Computed values

tetragonal NaPb2BrF4 [P4/mmm, tetragonal] by HSE06 hybrid DFT -> computed Eg (direct) 4.12 eV
rhombohedral Li8PbO6 [R-3, rhombohedral] by r2SCAN meta-GGA -> hole effective mass in the heaviest direction 5.16 m_e, energy separation to the next band at the valence band maximum 0.19 eV, smallest vertical gap to the next band up among states near the conduction band edge 4.59 eV, minimum energy spacing between the highest and second-highest valence bands near the band edge 0.00 eV
tetragonal Rb2TlSn3I9 [P4/mmm, tetragonal] by optB86b-vdW -> ρ_calc 4.48 g cm⁻³, energy relative to the most stable decomposition products 99 meV atom⁻¹
cubic Tl2PdCl6 [Fm-3m, cubic] by r2SCAN+rVV10 -> ρ_calc 5.35 g cm⁻³, energy relative to the most stable decomposition products -42 meV atom⁻¹, cohesive energy (E_coh) 2.87 eV/atom